DFT results

According to rev-vdW-DF2, Ti(CH₃)Cl₃ on H-covered, Si-terminated TiSi₂(111) (C54 phase, H coverage 17.6 nm⁻²) (in-plane cell area 1.36 nm²) (remark: the surface itself rearranges; the layer rearranges into a higher form than its reference, and a lower one may exist; it may split as it lands; the layer has a lower arrangement that the search missed; the search may have missed a lower arrangement of the layer; may include a further rebuilding of the surface) has a longest Ti-Cl bond length within the adsorbate of 2.43 Å.
At the rev-vdW-DF2 level, Ti(CH₃)Cl₂* on Si/Ti-terminated Ti₅Si₃(0001) (remark: the program warned about an electronic state) shows a longest Ti-Cl bond length within the adsorbate of 2.45 Å.